* (110)-oriented tetragonal AlSc2Zn surface (#123), film thickness 9.3 Å: WC (remark: doubtful: it includes the strain energy of another functional's geometry) surface energy σ 1.5 J m-2
* Cu2InSn (Pmmn), (100) surface, 4.1 Å film: DFT-HSE06 (remark: doubtful: it includes the strain energy of another functional's geometry) surface energy σ 0.8 J m-2
* (11-20)-oriented trigonal Ca4LaSr2 surface (#156), film thickness 5.8 Å: DFT-HSE06 (remark: doubtful: it includes the strain energy of another functional's geometry) surface energy σ 0.5 J m-2
* LaCuO3 (P21/c), (100) surface, 12.8 Å film: r²SCAN+D4 surface energy σ 0.8 J m-2
* (11-20)-oriented rhombohedral Cu3Sr surface (#166), film thickness 8.3 Å: vdW-DF-cx surface energy σ 1.3 J m-2
* (11-20)-oriented rhombohedral C2Ta2V surface (#166), film thickness 6.1 Å: HISS+SOC (remark: doubtful: it includes the strain energy of another functional's geometry) surface energy σ 3.8 J m-2
* (11-20)-oriented trigonal CaSn2Te3 surface (#164), film thickness 8.9 Å: MACE-MPA-0 (machine-learned potential) surface energy σ 0.3 J m-2
* (110)-oriented tetragonal InNiY2 surface (#123), film thickness 12.0 Å: DFT (LDA) (remark: doubtful: it includes the strain energy of another functional's geometry) surface energy σ 1.2 J m-2
* Sc3CAs (Cmcm), (100) surface, 3.5 Å film: DFT-PBEsol surface energy σ 1.5 J m-2
* (100)-oriented tetragonal SSn surface (#87), film thickness 16.6 Å: PET-OMAD-S (machine-learned potential) surface energy σ 0.1 J m-2
* (110)-oriented monoclinic O8Pd3Zn2 surface (#12), film thickness 10.0 Å: HISS (remark: doubtful: it includes the strain energy of another functional's geometry) surface energy σ 1.4 J m-2
* (100)-oriented monoclinic CoNi5Rh4 surface (#12), film thickness 12.8 Å: PET-OMat-S (machine-learned potential) surface energy σ 2.2 J m-2
* (10-11)-oriented trigonal Sb2Se6Sn3 surface (#162), film thickness 9.3 Å: DFT (LDA) (remark: doubtful: it includes the strain energy of another functional's geometry) surface energy σ 0.4 J m-2
* (11-20)-oriented rhombohedral AuCrTe2 surface (#166), film thickness 7.9 Å: DFT-HSE06 (remark: doubtful: it includes the strain energy of another functional's geometry) surface energy σ 0.4 J m-2
* (11-20)-oriented rhombohedral AuCoSn4 surface (#166), film thickness 13.4 Å: DFT-PBEsol surface energy σ 0.7 J m-2
* Hf3VAl2C2 (P3m1), (11-20) surface, 4.7 Å film: PET-OMat-S (machine-learned potential) surface energy σ 2.2 J m-2